MN15 run on RbInSeS in P2/m finished: theoretical band gap = 3.25 eV
HSE06 hybrid DFT run on rubidium indium bismuth iodide Rb2InBiI6 in Fm-3m, no. 225 finished: theoretical band gap = 0.81 eV
HSE06 hybrid DFT run on intermetallic Hf5Rh4Cu in P4/mmm, no. 123, (110) slab, thickness t = 6.9 Å finished: theoretical band gap = 0.00 eV
HSE06 hybrid DFT run on RbScTe2 in R-3m, (11-20) surface, 10.6 Å film finished: theoretical band gap = 1.79 eV
HISS run on intermetallic BaPd2Ga in P6_3/mmc, no. 194, (10-10) slab, thickness t = 3.8 Å finished: theoretical band gap = 0.00 eV
HSE06 hybrid DFT run on NiGeO3 in R-3, (0001) surface, 9.1 Å film finished: theoretical band gap = 4.34 eV
RS-DDH run on HfCl2Br2 in P2/c, no. 13 finished: theoretical band gap = 5.40 eV
HSE06 hybrid DFT run on intermetallic Zr2TiGa2 in P4/mbm, no. 127 finished: theoretical band gap = 0.00 eV